Simulation summary

| compound | case | method | result |
|---|---|---|---|
| aqueous [Ru(C6H4O2)2(OH)(H2O)]²⁻ | octahedral, doublet, ligand bound by 4 phenolic O; ligand, in any protonation state: catecholate | B3LYP-D4/C-PCM with no outer waters | bond distance d(O–H) for the H with the most positive atomic charge 0.972 angstrom; vibrational zero-point energy 553.5 kJ mol⁻¹; ligancy of Ru 6 |
| [WOF(OH)4]²⁻(aq) | octahedral, doublet | B3LYP-D4/C-PCM with no outer waters | bond distance d(O–H) for the H with the most positive atomic charge 0.969 angstrom; vibrational zero-point energy 145.7 kJ mol⁻¹; ligancy of W 6 |
| [Hf(C4H3O5)(OH)(H2O)3](aq) | distorted capped octahedral, singlet, ligand bound by 1 alcohol O and 2 carboxyl O; ligand, in any protonation state: L-malate | B3LYP-D4/C-PCM with no outer waters | bond distance d(O–H) for the H with the most positive atomic charge 0.972 angstrom; vibrational zero-point energy 425.5 kJ mol⁻¹; ligancy of Hf 7 |
| [Ti(C2H8O7P2)(OH)2(H2O)2]²⁺(aq) | octahedral, singlet, ligand bound by 2 phosphoryl O, protonated at alcohol O and phosphoryl O ×4; ligand, in any protonation state: 1-hydroxyethane-1,1-diphosphonate | B3LYP-D4/C-PCM with no outer waters | bond distance d(O–H) for the H with the most positive atomic charge 0.977 angstrom; vibrational zero-point energy 541.6 kJ mol⁻¹; ligancy of Ti 6 |
| aqueous [Sn(NH3)(OH)(H2O)2]⁺ ion | distorted seesaw, singlet | B3LYP-D4/C-PCM with no outer waters | bond distance d(O–H) for the H with the most positive atomic charge 0.972 angstrom; vibrational zero-point energy 255.5 kJ mol⁻¹; ligancy of Sn 4 |
| [Mg(C2H5O7P2)(H2O)4]⁻(aq) | octahedral, singlet, ligand bound by 2 phosphoryl O, protonated at alcohol O and phosphoryl O; ligand, in any protonation state: 1-hydroxyethane-1,1-diphosphonate | B3LYP-D4/C-PCM with no outer waters | bond distance d(O–H) for the H with the most positive atomic charge 0.970 angstrom; vibrational zero-point energy 512.4 kJ mol⁻¹; ligancy of Mg 6 |
| [TiO(C3H4O3)(OH)2]²⁻(aq) | distorted trigonal bipyramidal, singlet, ligand bound by 1 alcohol O and 1 carboxyl O; ligand, in any protonation state: L-lactate | B3LYP-D4/C-PCM with no outer waters | bond distance d(O–H) for the H with the most positive atomic charge 0.968 angstrom; vibrational zero-point energy 261.3 kJ mol⁻¹; ligancy of Ti 5 |
| aqueous [Ga(C3H4N2)2(OH)(H2O)3]²⁺ | octahedral, singlet, ligand bound by 2 ring N, protonated at ring N ×2; ligand, in any protonation state: imidazole | B3LYP-D4/C-PCM with no outer waters | bond distance d(O–H) for the H with the most positive atomic charge 0.973 angstrom; vibrational zero-point energy 618.8 kJ mol⁻¹; ligancy of Ga 6 |
| aqueous [Cu(C3H4N2)2(OH)(H2O)2]⁺ | square pyramidal, doublet, ligand bound by 2 ring N, protonated at ring N ×2; ligand, in any protonation state: imidazole | B3LYP-D4/C-PCM with no outer waters | bond distance d(O–H) for the H with the most positive atomic charge 0.971 angstrom; vibrational zero-point energy 544.4 kJ mol⁻¹; ligancy of Cu 5 |
| aqueous [Pb(C2H7NO)2(H2O)]²⁺ | roughly square pyramidal, singlet, ligand bound by 2 alcohol OH and 2 amine N, protonated at coordinated alcohol O ×2; ligand, in any protonation state: ethanolamine | B3LYP-D4/C-PCM with no outer waters | bond distance d(O–H) for the H with the most positive atomic charge 0.970 angstrom; vibrational zero-point energy 587.7 kJ mol⁻¹; ligancy of Pb 5 |
| aqueous [Ga(NH2OH)3(H2O)3]³⁺ ion | octahedral, singlet, ligand bound by 3 O on N, protonated at amine N ×3; ligand, in any protonation state: hydroxylamine | B3LYP-D4/C-PCM with no outer waters | bond distance d(O–H) for the H with the most positive atomic charge 0.973 angstrom; vibrational zero-point energy 551.1 kJ mol⁻¹; ligancy of Ga 6 |
| [Zr(C5H7O2)2(H2O)4]²⁺(aq) | square antiprismatic, singlet, ligand bound by 4 carbonyl O; ligand, in any protonation state: acetylacetonate | B3LYP-D4/C-PCM with no outer waters | bond distance d(O–H) for the H with the most positive atomic charge 0.972 angstrom; vibrational zero-point energy 847.7 kJ mol⁻¹; ligancy of Zr 8 |
| aqueous [Ce(HO2)(O2)(H2O)5]⁺ ion | roughly capped square antiprismatic, singlet, ligand bound by 3 O and 1 OH, protonated at coordinated O; ligand, in any protonation state: peroxide | B3LYP-D4/C-PCM with no outer waters | bond distance d(O–H) for the H with the most positive atomic charge 0.971 angstrom; vibrational zero-point energy 366.6 kJ mol⁻¹; ligancy of Ce 9 |
| [Ti(H2PO4)(H2O)5]²⁺(aq) | octahedral, doublet, ligand bound by 1 phosphoryl O, protonated at phosphoryl O ×2; ligand, in any protonation state: phosphate | B3LYP-D4/C-PCM with no outer waters | bond distance d(O–H) for the H with the most positive atomic charge 0.972 angstrom; vibrational zero-point energy 427.1 kJ mol⁻¹; ligancy of Ti 6 |
| [Ta(C6H5O3)(OH)4](aq) | distorted octahedral, singlet, ligand bound by 1 carbonyl O and 1 phenolic O; ligand, in any protonation state: maltolate | B3LYP-D4/C-PCM with no outer waters | bond distance d(O–H) for the H with the most positive atomic charge 0.968 angstrom; vibrational zero-point energy 401.0 kJ mol⁻¹; ligancy of Ta 6 |
| aqueous [MoO2(C7H4O3)(OH)(H2O)]⁻ | distorted octahedral, singlet, ligand bound by 1 carboxyl O and 1 phenolic O; ligand, in any protonation state: salicylate | B3LYP-D4/C-PCM with no outer waters | bond distance d(O–H) for the H with the most positive atomic charge 0.970 angstrom; vibrational zero-point energy 369.0 kJ mol⁻¹; ligancy of Mo 6 |